Calculated properties

Ge2LaMnNi (I-4m2)
functional: r²SCAN
total magnetic moment per atom: 0.83 Bohr magnetons per atom

Li2OS2Ti (P21/c)
functional: r²SCAN
mean Li Bader volume: 3.8 Å³
mean Ti Bader volume: 9.1 Å³
mean O Bader volume: 16.7 Å³
mean S Bader volume: 34.0 Å³